With r2SCAN+rVV10, we obtain for an inhibitor layer of ethanethiol (bound by EtSH → C2H5S* + ½ H2) on clean Cu(111) (1.48 nm² supercell) (remark: this method missed its lab check on layers' densities and losses) a coverage-dependent reaction energy per added molecule (0 to 0.7 molecules per nm²) of -1.36 eV, a coverage-dependent reaction energy per added molecule (0.7 to 1.3 molecules per nm²) of -1.41 eV, a coverage-dependent reaction energy per added molecule (1.3 to 2 molecules per nm²) of -1.42 eV, a coverage-dependent reaction energy per added molecule (2 to 2.7 molecules per nm²) of -1.39 eV, a coverage-dependent reaction energy per added molecule (2.7 to 3.4 molecules per nm²) of -1.47 eV and a coverage-dependent reaction energy per added molecule (3.4 to 4 molecules per nm²) of -1.36 eV.
Calculations on an ordered monolayer of the thiol C12H26S (R-SH → RS* + H*, R = dodecyl, H* on a surface anion) on bare m-HfO2(-111) surface with rev-vdW-DF2 (remark: not checked against measurements; a small difference, which magnifies errors; at one density or more, protons moved, so the layer isn't quite the equation's product) yield a reaction energy per additional molecule as coverage goes from 2.29 to 4.58 nm⁻² (negative if favourable) of -1.6 eV.